Compound	Symmetry	System	Functional	Remark	Result
Ti2C	-	(100) film, about 10 Å thick	r2SCAN	-	density of states N(E) averaged over approximately E$_{F}$ ± 0.2 eV 0.871 states/eV per atom
Zr$_{3}$Pd$_{5}$	P4/mmm, tetragonal	(110) slab, 9.7 Å film	r2SCAN	-	density of states N(E) averaged over approximately E$_{F}$ ± 0.2 eV 0.622 states/eV per atom
ordered Ta$_{0.8}$Nb$_{0.2}$C	-	(001) film, about 9 Å thick, with Hf for the outermost Ta	HSE06	-	density of states N(E) averaged over approximately E$_{F}$ ± 0.2 eV 0.148 states/eV per atom
CaPtAl	Pbcm, orthorhombic	(010) slab, 11.3 Å film	BEEF-vdW	doubtful	density of states N(E) averaged over approximately E$_{F}$ ± 0.2 eV 0.468 states/eV per atom
ordered Hf$_{0.5}$Ti$_{0.5}$S$_{0.5}$Se$_{1.5}$	Pm, monoclinic	-	N12	-	density of states N(E) averaged over approximately E$_{F}$ ± 0.2 eV 0.160 states/eV per atom
Ti$_{5}$In	P$\bar{6}$2m, hexagonal	-	rev-vdW-DF2	-	density of states N(E) averaged over approximately E$_{F}$ ± 0.2 eV 0.956 states/eV per atom
RhPtGe	F$\bar{4}$3m, cubic	(110) slab, 8.1 Å film	PBEsol	-	density of states N(E) averaged over approximately E$_{F}$ ± 0.2 eV 0.506 states/eV per atom
Hf$_{3}$Ge$_{2}$	P4/mbm, tetragonal	(101) slab, 4.9 Å film	HSE06	-	density of states N(E) averaged over approximately E$_{F}$ ± 0.2 eV 0.504 states/eV per atom
Ta$_{2}$AuAl	I4/mmm, tetragonal	(100) slab, 9.7 Å film	vdW-DF3-opt1	-	density of states N(E) averaged over approximately E$_{F}$ ± 0.2 eV 0.725 states/eV per atom
ScMo$_{5}$	C2/m, monoclinic	(100) slab, 14.3 Å film	PBEsol	-	density of states N(E) averaged over approximately E$_{F}$ ± 0.2 eV 0.949 states/eV per atom
Mg2PdAu6	C2/m	(010) surface, 3.9 Å film	r2SCAN+SOC	-	density of states N(E) averaged over approximately E$_{F}$ ± 0.2 eV 0.369 states/eV per atom
MoMnFeAl	F$\bar{4}$3m, cubic	(110) slab, 8.2 Å film	rev-vdW-DF2	-	density of states N(E) averaged over approximately E$_{F}$ ± 0.2 eV 0.838 states/eV per atom; spin polarization around the Fermi energy -33.14 %; max. atomic spin moment m$_{s}$ 2.564 μ_B
CoPdNi$_{2}$	P4/mmm, tetragonal	(110) slab, 9.1 Å film	PBEsol	-	density of states N(E) averaged over approximately E$_{F}$ ± 0.2 eV 1.262 states/eV per atom; spin polarization around the Fermi energy -70.83 %; max. atomic spin moment m$_{s}$ 1.943 μ_B
Sr$_{5}$AgO$_{6}$	C2/m, monoclinic	(010) slab, 10.5 Å film	HSE06	-	density of states N(E) averaged over approximately E$_{F}$ ± 0.2 eV 0.341 states/eV per atom
Ru$_{2}$CuAl$_{3}$	P4/nmm, tetragonal	(100) slab, 10.6 Å film	LDA	doubtful	density of states N(E) averaged over approximately E$_{F}$ ± 0.2 eV 0.423 states/eV per atom
PdSnSe$_{2}$	R$\bar{3}$m, rhombohedral	(11$\bar{2}$0) slab, 5.9 Å film	r2SCAN+SOC	-	density of states N(E) averaged over approximately E$_{F}$ ± 0.2 eV 0.585 states/eV per atom
SrRhNiGa2	I-4m2	(100) surface, 4.1 Å film	PBEsol	-	density of states N(E) averaged over approximately E$_{F}$ ± 0.2 eV 0.700 states/eV per atom
Ni$_{2}$As	Fm$\bar{3}$m, cubic	(111) slab, 12.5 Å film	LDA	-	density of states N(E) averaged over approximately E$_{F}$ ± 0.2 eV 0.892 states/eV per atom
Cr2Rh3Zn	P4/mmm	(101) surface, 11.3 Å film	PBEsol	doubtful	density of states N(E) averaged over approximately E$_{F}$ ± 0.2 eV 1.075 states/eV per atom; spin polarization around the Fermi energy 41.76 %; max. atomic spin moment m$_{s}$ 2.136 μ_B
SrMgAgAl$_{2}$	Imm2, orthorhombic	-	PBEsol	-	density of states N(E) averaged over approximately E$_{F}$ ± 0.2 eV 0.520 states/eV per atom; G$_{VRH}$ 26.67 GPa; VRH Young's modulus 68.71 GPa; Poisson's ratio ν$_{H}$ in the Hill approximation 0.288; longitudinal acoustic velocity (polycrystalline average) 4.742 km s⁻¹; S-wave velocity of the polycrystalline material 2.587 km s⁻¹
Fe$_{3}$Pt	P6$_{3}$/mmc, hexagonal	(10$\bar{1}$0) slab, 11.2 Å film	r2SCAN	-	density of states N(E) averaged over approximately E$_{F}$ ± 0.2 eV 0.776 states/eV per atom; spin polarization around the Fermi energy -64.62 %; max. atomic spin moment m$_{s}$ 3.241 μ_B
La$_{3}$B$_{2}$N$_{4}$	Immm, orthorhombic	(100) slab, 5.4 Å film	HSEsol+SOC	doubtful: the cells may differ in a second way, such as a distortion that only some of them made, so their differences needn't come from the stated change	density of states N(E) averaged over approximately E$_{F}$ ± 0.2 eV 0.262 states/eV per atom
FePt2Ni	I-4m2	(100) surface, 7.4 Å film	AM05	-	density of states N(E) averaged over approximately E$_{F}$ ± 0.2 eV 1.140 states/eV per atom; spin polarization around the Fermi energy -48.30 %; max. atomic spin moment m$_{s}$ 3.211 μ_B
MnRhP	Pnma	(010) surface, 7.2 Å film	PBEsol	-	density of states N(E) averaged over approximately E$_{F}$ ± 0.2 eV 0.539 states/eV per atom; spin polarization around the Fermi energy -14.48 %; max. atomic spin moment m$_{s}$ 3.242 μ_B